First-principles data

| compound | space group | functional | enthalpy of formation [eV atom⁻¹] |
|---|---|---|---|
| monoclinic Ag30Cu4Te3I32 | P2, monoclinic | r²SCAN+rVV10 | -0.17 |